elementary step CH2CC* → CH2C* + C* on Al3Ti(110) with Al termination by harmonic transition-state theory on optB88-vdW//rev-vdW-DF2 (remark: the same calculation in rev-vdW-DF2 missed its lab check on barriers; the saddle has no imaginary mode on a rigid slab) => log10 of the forward rate constant in s⁻¹ (200 °C) 2.6, log10 of the forward rate constant in s⁻¹ (300 °C) 4.4, log10 of the forward rate constant in s⁻¹ (400 °C) 5.6, log10 of the backward rate constant in s⁻¹ (300 °C, per site at unit coverages) 8.0